When WCl6 on α-cristobalite SiO2(101) with 4.9 single silanols per nm² (0.61 intact molecules per nm²) is calculated with r²SCAN+rVV10, the surface preparation energy (distortion to the adsorption geometry) is 0.05 eV, the E_def(adsorbate) is 0.02 eV, the interaction energy between the distorted adsorbate and distorted surface is -0.58 eV and the nonlocal correlation contribution to the adsorption energy (dispersion) is -0.35 eV.

When a surface Ru atom (bonded to 9 Ru, and to S of the adsorbate; 0.1 Å above the adsorbate-free surface's top heavy atom; one of 2 alike) beside reacted SF4 (split into F3S (on Ru) and F (on Ru)) on clean Ru(0001) (adsorption density 0.99 nm⁻²) is calculated with r²SCAN ΔSCF on r²SCAN+rVV10 geometries (remark: its lab check passed, but had no case like this; other products may be lower), the Ru 3d5/2 core-level binding energy (CLBE, Fermi-level reference, aligned to one measured peak) is 279.70 eV, the ΔBE(Ru 3d5/2) vs. the substrate peak is -0.30 eV, the initial-state contribution to the Ru 3d5/2 core-level shift relative to the substrate peak is -0.33 eV and the Ru 3d5/2 core-level shift from the substrate line (final-state part only) is 0.03 eV.

We ran ωB97X-D3(BJ) on gaseous Rh(cod) (name: (1,5-cyclooctadiene)rhodium) and found that its center-to-ligand d_min(Rh–C) is 2.114 Å and its max. central atom-ligand distance d(Rh-C) is 2.123 Å.

When Ni at the Σ9 (114)[1-10] symmetric tilt grain boundary in bcc W (one solute atom per 0.85 nm²) is calculated with PBEsol (remark: the same calculation in r2SCAN missed its lab check), the impurity segregation energy from substitutional solution in bulk tungsten, energetically most favourable site (negative if bound) is -1.62 eV.

When a Cl atom (bonded to Si; accepting an H bond from N; Cl-Si 2.08 Å; one of 2 alike) of intact adsorbed SiHCl3 on Si3N4 (amorphous, 4.3 NH2 + 4.3 NH per nm²) (adsorption density 0.86 nm⁻²) is calculated with PBEsol ΔSCF on r²SCAN+rVV10 geometries (remark: its lab check passed, but had no case like this; one small patch, and a learned potential made the glass; the surface is metastable, as it has a lower form), the Cl 2p3/2 XPS peak position on a binding-energy scale zeroed at the adsorbate-free surface's vacuum level and calibrated with one measured line is 203.93 eV.

When the reaction [C6H6N]* + Hf(MeCp)2Me2 → Me* + [C6H6N]Hf(MeCp)2Me (Hf(MeCp)2Me2 = dimethylbis(methylcyclopentadienyl)hafnium) at a full inhibitor layer of aniline (bound by aniline + OH* → C6H6N* + H2O; 4.2 per nm²) on amorphous HfO2 with 6.7 OH per 100 Å² of surface (surface cell area 1.19 nm²) is calculated with optB88-vdW//r²SCAN+rVV10 (remark: not checked against measurements; a higher saddle may lie on the way; from a constrained structure, not a true saddle; one patch of a glass that a learned potential made), the transition-state energy relative to the separated reactants is 1.31 eV.

We ran r²SCAN-D4//PBE0-D3(BJ) on the gas-phase reaction Rh(allyl)3 + H2 → Rh(allyl)2H + propene (remark: not checked against measurements; oxidative addition wasn't searched) and found that its enthalpy of activation at 298 K (one step, relative to separated reactants) is 94.4 kJ/mol.

We ran PBEsol ΔSCF on r²SCAN+rVV10 geometries on a Si atom (bonded to H and 3 C) of intact adsorbed SiHMe3 on bare Cu(111) (coverage 1.14 per nm²) (remark: its lab check passed, but had no case like this) and found that its Si 2p3/2 core-level binding energy (CLBE, Fermi-level reference, aligned to one measured peak) is 100.19 eV.

We ran ωB97X-D3(BJ) on the ligand-exchange pathway from ReCl5 + Si2H6 to ReHCl4 + SiH3SiH2Cl in the gas phase and found that its internuclear separation of the reacting Re–Cl bond in the first reactant is 2.29 Å, its Mayer bond order of the reacting Re-Cl bond in the first reactant is 1.04, its Hirshfeld charge q_Re in reactant 1 is 0.46 e, its length of the reacting Si–H bond in the second reactant is 1.49 Å, its second-reactant Mayer bond order for the Si–H bond that undergoes reaction is 0.95 and its reaction-site Si charge in the second reactant from Hirshfeld population analysis is 0.2 e.

We ran PBE0-D3(BJ)//ωB97X-D3(BJ) on the gas-phase dissociative electron attachment e⁻ + InMe(OSiMe3) → In(OSiMe3) + CH3⁻ (remark: not checked against measurements) and found that its 0 K thermochemical threshold energy is 0.66 eV.

When a defect pair of a substitutional aluminum impurity and a substitutional nitrogen impurity in α-germanium (at the measured lattice, charge 0, atom: Ge with 3 Ge at 2.44 to 2.48 Å and 1 Al at 2.51 Å, 2.5 Å from the defect) is calculated with r²SCAN ΔSCF (remark: such values missed their lab check; one k-point can split like atoms by about 0.3 eV), the change in germanium 2p binding energy from its perfect-crystal value is -0.38 eV, the initial-state term of ΔEB(Ge 2p) (defective minus perfect crystal) is -0.38 eV and the screening contribution to the Ge 2p binding-energy shift with respect to the pristine crystal is 0.00 eV.

We ran rev-vdW-DF2 on HCO adsorbed on the Al/Co termination of CoAl(110) and found that its shortest C–Co bond length between adsorbate and surface is 1.87 Å, its shortest C–Al bond length between adsorbate and surface is 2.48 Å, its shortest O–Al bond length between adsorbate and surface is 1.90 Å, its shortest O–Co bond length between adsorbate and surface is 2.04 Å, its d_C–H of the adsorbed species is 1.11 Å and its d_C–O of the adsorbed species is 1.37 Å.

We ran transition-state theory with Eckart tunneling on CCSD(T)//ωB97X-D3(BJ) on the gas-phase insertion SiCl4 + SiF2 → SiCl3SiClF2 (remark: the same calculation in ωB97M-V missed its lab check on rates; may be far slower at low pressure) and found that its common logarithm of the high-pressure limiting rate coefficient in cm³ molecule⁻¹ s⁻¹ at 100 °C is -25.7, its common logarithm of the high-pressure limiting rate coefficient in cm³ molecule⁻¹ s⁻¹ at 200 °C is -23.3, its common logarithm of the high-pressure limiting rate coefficient in cm³ molecule⁻¹ s⁻¹ at 300 °C is -21.7 and its common logarithm of the high-pressure limiting rate coefficient in cm³ molecule⁻¹ s⁻¹ at 400 °C is -20.5.

When an As dangling bond (backed by one As, one Ga and one In) with added H near the interface of Al2O3 on As-terminated In0.5Ga0.5As(001) (in the In0.5Ga0.5As, 0.9 Å away from interface 1 with Al2O3, top (001) face, arsenic termination) is calculated with HSE06 (remark: one site in one model; a lower structure may be missing; not checked against measurements), the energy change upon passivation, with atoms supplied by or released as H2 molecules and the Fermi energy at the center of the In0.5Ga0.5As bandgap (negative when exothermic) is -0.46 eV.

We ran PBE0-D3(BJ)/SMD//B3LYP-D4 with 12 explicit outer waters on the complex-formation step [Ni(H3SiO4)(H2O)5]⁺ + H3SiO4⁻ → [Ni(H3SiO4)2(H2O)4] + H2O in aqueous medium (ligand, in any protonation state: silicate) (remark: the same calculation in ωB97M-V/SMD missed its lab check; the method's mean absolute error on like measurements is 2.2 log units) and found that its log K for binding at 25 °C is 0.9.

We ran r2SCAN on a defect pair of nitrogen replacing oxygen and an oxygen vacancy in cuprite dicopper oxide (charge -1, atom: Cu with 1 O at 1.95 Å and 3 Cu at 2.44 Å, 1.4 Å from the defect) (remark: the vacancy's electrons may be shared out unevenly) and found that its ground-state Bader charge of Cu is 0.22 e and its Δq_Bader(Cu) relative to the pristine bulk is -0.33 e.

When a shorted capacitor of polar (Pca21) Hf0.5Zr0.5O2 (001) between Ti-ended TiN(111) electrodes (8 cation planes thick, ordered alloy, rock-salt TiN strained to fit the film, abrupt single-domain model, polarization counted from cubic fluorite, with 1/2 O removed for each outermost cation at its top interface, polarized away from the top interface) is calculated with TASK on r²SCAN+rVV10 geometries (remark: not checked against measurements; the film became distorted at an interface), the out-of-plane electric field in the film (negative when opposite to the polarization) is -3.6 MV/cm.

When an adlayer of atomic P on Co/Si-terminated CoSi2(110) (1.21 nm² cell) is calculated with rev-vdW-DF2 (remark: at best metastable in rev-vdW-DF2; lies above a mixture of thinner and denser layers in rev-vdW-DF2), the WF at 15.7 per nm² is 4.68 eV and the Δq_Bader per adsorbate (mean, negative for electron gain) at 15.7 nm⁻² is -0.23 e.

We ran r2SCAN on glide on (111) with slip vector 1/6[11-2] in cubic iridium (Ir) (Fm-3m, cubic) (normal strain of +3% across the plane (positive = tensile), σ⊥ held at the resulting value and its work included) (remark: not checked against measurements) and found that its γus (normal relaxation only) is 576 mJ/m², its normalized displacement at the GSFE curve maximum, with atoms relaxed only normal to the fault plane is 0.6, its theoretical shear strength from the maximum slope of the γ-surface slip path, with relaxation only perpendicular to the slip plane is 10.10 GPa and its GSFE at full slip (normal relaxation only) is 397 mJ/m².

We ran HSE06 on r²SCAN geometries on an O atom (bonded to 2 In, 1 Ga and 1 Zn; 3.27 Å from the defect) at an O vacancy holding one H (charge +1; as H on metal; the missing O was bonded to 4 In; nearest metals In at 1.9 Å, In at 2.3 Å, In at 2.3 Å, In at 2.4 Å and In at 3.8 Å) in a-InGaZnO (In:Ga:Zn = 5:1:6) (remark: such values missed their lab check; a learned potential made the glass; the sign means little, as η is near 1) and found that its electric quadrupole coupling constant C_Q of the O-17 nucleus is 2.59 MHz.

We ran r²SCAN+rVV10//rev-vdW-DF2 on CH3I* → CH3* + I* on the Al-terminated Al3Ti(110) surface (remark: not checked against measurements) and found that its reaction energy with each species adsorbed separately is -1.35 eV.

We ran non-spin-polarized r²SCAN+rVV10//rev-vdW-DF2 in VASP on the reaction SiIN(CH3)2* → SiN(CH3)2* + I* on C49-TiSi2(021) (remark: the same calculation in rev-vdW-DF2 missed its lab check; these minima needn't be the lowest) and found that its forward reaction barrier relative to the local minimum directly before the TS is 0.158 eV and its transition-state energy relative to the local minimum just after it on the reaction path is 0.462 eV.

When the gas-phase reaction ZrCl4 → ZrCl3 + Cl is calculated with ωB97M(2)//PBE0-D3(BJ) (remark: not checked against measurements), the bond dissociation enthalpy at 298 K is 473.0 kJ/mol.

We ran r²SCAN+rVV10 on a freestanding Hf0.5Zr0.5O2 membrane with (-111) faces and 5 cation layers, derived from the monoclinic P21/c polymorph (Hf and Zr alternating plane by plane, 4 surface O swapped for 2 F apiece on each side of a cell of area 44 Å²) (remark: the same calculation in HSE06 missed its lab check; the k-mesh can miss a band edge) and found that its ionization energy from the bulk VBM at the surface with the higher vacuum level is 9.92 eV and its ionisation energy I from bulk Ev at the face with lower E_vac is 9.87 eV.

We ran ωB97X-D3(BJ) on gaseous RuBr(CO)3 (name: bromotricarbonylruthenium) and found that its ZPVE is 0.706 eV, its lowest vibrational frequency in the harmonic approximation is 47 cm-1 and its max. harmonic vib. freq. is 2255 cm-1.

When platinum at an interstitial site in alpha-aluminium oxide (R-3c, rhombohedral) (charge state 0) is calculated with r2SCAN (remark: such values missed their lab check, which had only other elements), the defect-induced change in the 2p binding energy of one aluminum atom 2.2 Å from the center of the defect (initial-state model, relative to the perfect crystal) is -0.26 eV, the initial-state Al 2p core-level binding energy shift relative to pristine bulk for an atom 2.4 Å from the defect center (3rd highest value among 3 inequivalent site types at that distance) is -0.10 eV, the Al 2p BE(defective) − BE(pristine), initial state only, single atom, 2nd highest value of 3 kinds of site at 2.4 Å from the defect centre is -0.03 eV, the Al 2p binding energy shift from the defect-free crystal in the initial-state approximation, for one atom 2.4 Å from the defect centre (highest value of 3 site types at this distance) is 0.04 eV, the defect-induced change in the 2p binding energy of one aluminum atom 2.6 Å from the center of the defect (initial-state model, relative to the perfect crystal) is 0.41 eV and the defect-induced change in the 2p binding energy of one aluminum atom 2.9 Å from the center of the defect (initial-state model, relative to the perfect crystal) is 0.11 eV.

When monoclinic hafnium iodide (HfI4) (C2/c, monoclinic) is calculated with optB88-vdW//rev-vdW-DF2 (remark: not checked against measurements; has imaginary modes), the ΔGf(200 °C) from Hf(s) and I2(g, 1 bar), harmonic approximation is -0.979 eV/atom, the ΔGf(300 °C) from Hf(s) and I2(g, 1 bar), harmonic approximation is -0.919 eV/atom and the ΔGf(400 °C) from Hf(s) and I2(g, 1 bar), harmonic approximation is -0.860 eV/atom.

We ran scalar-relativistic Hartree-Fock on an isolated pair of neutral N and Sc atoms (lowest electronic state found, relative to the separate atoms) (remark: not checked against measurements) and found that its two-body interaction energy at 0.35 Å separation is 948.9 eV, its two-body interaction energy at 0.4 Å separation is 689.9 eV, its two-body interaction energy at 0.45 Å separation is 517.1 eV, its two-body interaction energy at 0.6 Å separation is 219.8 eV, its two-body interaction energy at 0.7 Å separation is 122.6 eV and its two-body interaction energy at 0.8 Å separation is 68.43 eV.

We ran PBEsol on hydrogen at an interstitial site in cubic aluminium antimonide (AlSb) (F-43m, cubic) (charge state -1) and found that its H–Sb distance (2nd to 5th nearest Sb atoms) is 3.15 Å, its radial force constant kr between H and each of the 2nd to 5th closest neighbouring Sb atoms is 0.6 eV/Å², its d(H–Sb) for the 6th nearest Sb atom is 3.43 Å and its bond-stretching force constant k between H and its 6th closest Sb atom is 0.1 eV/Å².

We ran scalar-relativistic LDA on the Be + Si system (two neutral atoms in free space) (lowest-lying state found, measured from the free-atom dissociation limit) (remark: not checked against measurements) and found that its two-body interaction energy at 0.6 Å separation is 109.2 eV, its two-body interaction energy at 0.7 Å separation is 66.89 eV, its two-body interaction energy at 0.8 Å separation is 43.42 eV, its two-body interaction energy at 0.9 Å separation is 29.56 eV, its two-body interaction energy at 1 Å separation is 20.69 eV and its two-body interaction energy at 1.1 Å separation is 14.57 eV.

We ran B3LYP-D4/C-PCM on the breaking of the silicon-silicon bond in Si(OH)3-SiH3 (a molecular model of silicon) by HF under aqueous conditions (no further explicit waters, etchant at 1 mol/L, direct path with no adduct) (remark: this method missed its lab check) and found that its Gibbs free energy increase at 25 °C between the two points that define the ωB97M-V barrier is 168.9 kJ/mol.

We ran PBE0-D3(BJ) on the gas-phase reaction Mg(hmds)2 → Mg(hmds) + hmds (hmds: bis(trimethylsilyl)amido) (remark: not checked against measurements) and found that its bond dissociation enthalpy at 298 K is 399.3 kJ/mol and its entropy of reaction at 298 K and 1 bar is 180 J/(mol K).